Crystal, Symmetry, Method, Mean Bader charge (Sc) [e], Mean Bader charge (S) [e]
Sc₃S₄, C2/m, DFT (r2SCAN), 1.79, -1.34